Calculated properties

With MACE-MPA-0 (machine-learned potential), we obtain for BeAu$_{4}$S$_{6}$ (space group R-3m) a volume of 23.1 Å³/atom. With GGA-PBEsol, we obtain for ordered AlP$_{0.6}$As$_{0.4}$ (space group R3m) (constrained to the Ga$_{5}$P$_{3}$As$_{2}$ lattice) a calculated smallest direct gap of 2.133 eV. With CHGNet 0.3.0 (machine-learned potential), we obtain for Mo$_{6}$SbS$_{8}$ (space group R-3) (+3% (0001) biaxial strain) a volume of 19.7 Å³/atom. Calculations on ordered Ta$_{0.5}$Nb$_{0.5}$C (space group R-3m) with MACE-MPA-0 (machine-learned potential) yield a formation energy of -0.59 eV/atom. With rigid-ion Morse (force field), we obtain for SnSiO4 (space group Cmmm) (-0.75% biaxial strain in the (010) plane) an energy relative to the unstrained cell of 2.496 meV/atom and a mean in-plane stress, positive in tension of -5.376 GPa. With r2SCAN meta-GGA, we obtain for Li$_{2}$VF$_{6}$ (space group P4$_{2}$/mnm) a largest spin moment on one atom of 0.970 μB. With GGA-PBE, we obtain for Cd4SeTe3 (space group P3m1) (+1% biaxial strain in the (0001) plane) a volume of 35.0 Å³/atom. Calculations on Ta$_{2}$NbCrN$_{4}$ (space group P3m1) with r2SCAN meta-GGA (remark: doubtful) yield a calculated band gap of 0.00 eV.